First-principles data

| compound | space group | theory | lowest optical phonon at the zone centre (negative if imaginary) [cm⁻¹] |
|---|---|---|---|
| Li4SrAs2 | No. 166 | PET-OMAD-S+D3(BJ) (machine-learned potential) | 98.22 |